{"compound": "polar orthorhombic (Pca21) HfO2 with La on 6.25% of the cation sites and V on 6.25% of the cation sites", "system": "stress-free, one quasi-random Hf28La2V2O64 cell", "method": "DFT-LDA", "remark": "not checked against measurements", "calculated band gap (counting any defect levels) [eV]": 1.73}
{"compound": "polar orthorhombic (Pca21) ZrO2 with Sc on 12.5% of the cation sites and compensating vacancies on 3.12% of the O sites", "system": "lattice-matched to the polar phase's (001) plane under -2% biaxial strain, own minimum-energy orientation, cation disorder from a single Zr28Sc4O62 SQS", "method": "DFT-LDA", "remark": "not checked against measurements", "calculated band gap (counting any defect levels) [eV]": 3.64}
{"compound": "noncentrosymmetric orthorhombic Pca2₁ polymorph of Hf0.5Zr0.5O2", "system": "lattice-matched to the polar phase's (011) plane under -2% biaxial strain, own minimum-energy orientation, cation disorder from a single Hf16Zr16O64 SQS", "method": "DFT (PBEsol)", "remark": "not checked against measurements", "calculated band gap [eV]": 4.01}
{"compound": "polar orthorhombic (Pca21) HfO2 with Gd on 12.5% of the cation sites and compensating vacancies on 3.12% of the O sites", "system": "lattice-matched to the polar phase's (111) plane under +2% biaxial strain, own minimum-energy orientation, cation disorder from a single Hf28Gd4O62 SQS", "method": "HSE06 on r2SCAN+rVV10 geometries", "remark": "not checked against measurements; 4f levels left out", "calculated band gap (counting any defect levels) [eV]": 5.37}
{"compound": "polar orthorhombic (Pca21) ZrO2 with Zn on 3.12% of the cation sites and compensating vacancies on 1.56% of the O sites", "system": "uniform switching through the tetragonal structure, (001) film, ε_biax = +2%, one quasirandom Zr31ZnO63 cell", "method": "HSE06 on r2SCAN+rVV10 geometries", "remark": "the tetragonal structure is no minimum here, so the path may pass by others", "calculated band gap (at the transition state) [eV]": 5.47}
{"compound": "polar o-Hf0.5Zr0.5O2 co-doped on the cation sublattice with La (12.5%) and Mo (6.25%)", "system": "stress-free, Hf13Zr13La4Mo2O64 SQS supercell, one configuration", "method": "DFT (PBEsol)", "remark": "not checked against measurements", "calculated band gap (counting any defect levels) [eV]": 1.92}
{"compound": "TiO2:Gd,Ta (rutile, 1 Gd_Ti + 1 Ta_Ti in 16 f.u.)", "system": "lowest-energy configuration found, relaxed to zero stress, space group Cm", "method": "DFT-LDA", "remark": "not checked against measurements; the rutile cell can't hold a distortion that may lower it; 4f levels left out", "calculated band gap [eV]": 1.80}
{"compound": "wurtzite ZnO with Zr on 4.17% of the cation sites and compensating vacancies on 4.17% of the cation sites", "system": "stress-free, one quasi-random Zn44Zr2O48 cell", "method": "r2SCAN+rVV10", "remark": "the same calculation in HSE06 missed its lab check", "calculated band gap (counting any defect levels) [eV]": 1.04}